Crystal & Space group & Case & Method & Remark & Result \\
\hline
Pt$_{2}$Si & I4/mmm & Pt on Si's site paired with one Si vacancy & GGA-PBEsol & the same calculation in r2SCAN missed its lab check on diffusion in compounds & effective energy of formation of the defect at 300 °C, stoichiometric crystal 4.26 eV \\
CF$_{3}$/Ir(111) & - & - & RPBE//rev-vdW-DF2 & the same calculation in rev-vdW-DF2 missed its lab check & formation energy w.r.t. HF(g) + CH$_{4}$(g) + H$_{2}$(g) 2.89 eV \\
Si & - & $\mathrm{C_{i}}$–$\mathrm{F_{i}}$ pair, charge 0, spin 1/2, about Cs symmetry, nucleus: Si with 1 C at 1.85 Å and 3 Si at 2.34 to 2.46 Å, 1.85 Å from the atom with the most spin & r²SCAN on HSE06 geometries & sensitive to the k-mesh; the isotropic part lacks core polarization & isotropic ²⁹Si hyperfine parameter A$_{iso}$ 31.2 MHz; ²⁹Si anisotropic hyperfine parameter b (with A∥ = a + 2b) -0.71 MHz \\
gas-phase dissociative ionization e⁻ + GaMe2(vinyl) → GaMe(vinyl) + CH3⁺ + 2 e⁻ & - & - & r²SCAN-D4//ωB97X-D3(BJ) & not checked against measurements & E$_{th}$ (thermochemical, 0 K) 13.16 eV \\
CH$_{3}$CH(CH$_{3}$)CH$_{3}$* on Al/Co-terminated CoAl(110) & - & - & rev-vdW-DF2 & - & d_C–C of the adsorbed species 1.52 angstrom; intramolecular C–H bond length of the adsorbed species 1.14 angstrom \\
L21 CuAuZn$_{2}$ & - & cell and coordinates from the r²SCAN meta-GGA & PBEsol + Boltzmann transport with a constant mean free path & not checked against measurements; the lattice has imaginary phonons at 295 K in one or more functionals & transverse orbital magnetoresistance ratio averaged over three axes for field times mean free path of 100 T nm 0.52 %; transverse orbital magnetoresistance ratio averaged over three axes for field times mean free path of 1000 T nm 18 %; orbital Δρ/ρ (B ∥ I, three-axis average, Bℓ = 100 T nm) 0.24 %; orbital Δρ/ρ (B ∥ I, three-axis average, Bℓ = 1000 T nm) 8.9 % \\
*SiH(CH$_{3}$)$_{3}$ → *Si(CH$_{3}$)$_{3}$ + *H over Mo(110) & - & - & r²SCAN+rVV10//rev-vdW-DF2 & not checked against measurements & reaction energy E$_{rxn}$, non-interacting separate adsorbates -1.64 eV \\
rutile MgF2 & P42/mnm & interstitial P & DD-RSH-CAM & a lower state may be missing; the host's gap may be too wide; this method missed its lab check & (-/0) defect level above the top of the valence band 9.79 eV; (-/0) defect level below the bottom of the conduction band 4.41 eV; (3-/-) defect level above the top of the valence band 11.72 eV; (3-/-) defect level below the bottom of the conduction band 2.49 eV \\
gas-phase reaction Zn(C2H5)F → Zn(C2H5) + F & - & - & a collision-limit estimate on ωB97M-V//PBE0-D3(BJ) with Lindemann falloff & not checked against measurements & decadic logarithm of the maximum rate coefficient in s⁻¹ at 300 °C in 100 Pa of N$_{2}$ -31.3 \\
cyclo[CH$_{2}$CH$_{2}$CHCHCH$_{2}$CHCHCH]_ads → cyclo[CH$_{2}$CHCHCH$_{2}$CHCHCHCH]_ads + H_ads at the copper (111) surface & - & - & harmonic transition-state theory on r²SCAN+rVV10//rev-vdW-DF2 & the same calculation in rev-vdW-DF2 missed its lab check on barriers & base-10 logarithm of the forward reaction rate constant in s⁻¹ at 200 °C 6.7; base-10 logarithm of the forward reaction rate constant in s⁻¹ at 300 °C 7.8; base-10 logarithm of the forward reaction rate constant in s⁻¹ at 400 °C 8.6; log10 of the site-normalized backward rate constant in s⁻¹ at unit coverages, 300 °C 7.6 \\
AsH3 adsorbed on bare NiAl(110) & - & coverage 1.08 per nm², intact & r²SCAN+rVV10 & at best metastable, as a reacted form is lower in r2SCAN+rVV10 & net Bader charge of the adsorbate 0.12 e; change in work function on adsorption (ΔΦ) -0.69 eV \\
reaction Ti(N(CH3)2)2* → Ti(CH3NCH2)(N(CH3)2)* + H* on Si-terminated C49-TiSi2(021) (axes a < c < b) & - & - & RPBE//rev-vdW-DF2 & this method puts whole depositions too far uphill & reaction energy E$_{rxn}$, non-interacting separate adsorbates 0.08 eV \\